[PBE0] CaAl2C2 (P-3m1), ε_biax = -3.6% in the (0001) plane: theoretical direct gap Eg,dir = 3.511 eV
[r2SCAN meta-GGA] K3Cu3P2 (R-3m): theoretical direct gap Eg,dir = 1.493 eV
[MGGAC] Sb2O5 (antimonic oxide) (Fdd2), under biaxial strain of +2% in the (001) plane, other dimensions fixed: theoretical direct gap Eg,dir = 1.738 eV
[PBE0-1/3] irarsite (IrAsS) (P213): theoretical direct gap Eg,dir = 4.308 eV
[HISS] Pt3S2Se4 (P3m1): theoretical direct gap Eg,dir = 1.372 eV
[RS-DDH] KSrRhH6 (F-43m): theoretical direct gap Eg,dir = 5.637 eV
[PBEsol+D3(BJ)] BSe (Fmm2): theoretical direct gap Eg,dir = 2.954 eV
[optB88-vdW] Sn4TiS4Se6 (P3m1): theoretical direct gap Eg,dir = 0.388 eV